Within HSE, CdHgO7Ta2 (Imma) is found to have a volume of 12.9 Å³ per atom.
Hf4N3Si (P63/mmc) was studied in r2SCAN, harmonic, where its lowest optical phonon at Γ (negative if imaginary) by r2SCAN equals 43 cm⁻¹, its highest phonon at Γ without the LO shift by r2SCAN equals 537 cm⁻¹, its lowest phonon among the waves that double the cell (negative if imaginary) by r2SCAN equals 25 cm⁻¹, its most imaginary phonon (negative, or 0 if there is none) by r2SCAN equals 0 cm⁻¹, its top of the phonon spectrum by r2SCAN equals 558 cm⁻¹ and its mean phonon frequency by r2SCAN equals 284 cm⁻¹.